First-principles data

With MS-PBEl, we obtain for PdV₅ (C2/m) a calculated energy gap of 0.00 eV. With optB88-vdW, we obtain for the (0 0 1) surface plane of Ba₂Si (Pnma) (10.0 Å film) an EA of 2.10 eV. Calculations on neutral Va_Ti in TiSc₃N₄ (Cmmm) (32-atom cell, from the pure elements) with r²SCAN yield an E_f of 5.68 eV. Calculations on InHg₂CsSe₄ (I222) with r²SCAN yield a calculated energy gap of 1.86 eV. With optB86b-vdW, we obtain for fluorite-type CoSi2 (Fm-3m) a density of states within about 0.4 eV of the Fermi energy of 0.387 states/eV per atom. Calculations on neutral Ca_Ni in Al₈Ni₄Ca (C2/m) (26-atom cell) with r2SCAN-L yield a density of states within about 0.4 eV of the Fermi energy of 0.336 states/eV per atom. Calculations on Sr substituting for Ag in L12 Pt3Ag (Pm-3m) (1 in 8) with PET-MAD-S 1.6 (machine-learned potential) yield a ΔE_sub of -0.97 eV. With r²SCAN, we obtain for the (1 0 0) surface plane of PtZr₂Si₂Ge (Pmn2₁) (8.1 Å film) a surface energy γ of 1.59 J/m^2. Calculations on Sr2ZnHg2Al (P-6m2) with SG4 yield a density of states within about 0.4 eV of the Fermi energy of 0.590 states/eV per atom. Calculations on neutral Va_Ni in NiIrBaAs₂ (I4̄m2) (25-atom cell) with vdW-DF-C09 yield a density of states within about 0.4 eV of the Fermi energy of 0.785 states/eV per atom. Calculations on the (1 0 0) surface plane of Pd₅Se (C2/m) (7.7 Å film) with MACE-MPA-0 (machine-learned potential) yield a surface energy γ of 0.73 J/m^2. With LDA (VWN), we obtain for the (101̄0) surface plane of Ca₂SrO₃ (P3̄m1) (12.0 Å film) (remark: doubtful: it includes the strain energy of another functional's geometry) a surface energy γ of 1.92 J/m^2. With HSE, we obtain for a (110) thin film of CuWTa₂ (about 9 Å thick) a workfunction of 4.87 eV. With r2SCAN0+SOC, we obtain for Ga substituting for Al (site 1 of 2) in InAl2BP4 (R3m) (1 in 8) a calculated largest gap near EF of 1.673 eV and a calculated HOMO-LUMO gap of 1.673 eV. With r²SCAN, we obtain for As_Nb in t-NbLaO₄ (1 in 10) a cell parameter a of 5.388 angstrom, a unit-cell parameter c of 11.65 angstrom, an average bond length at the dopant site (4 nearest neighbors) of 1.706 angstrom and an atomic volume change ΔΩ/Ω0 of -0.448 %. Calculations on Mo_Ge in Ge (P3̄m1) (1 in 36) with r²SCAN yield a ΔE_sub of 2.49 eV.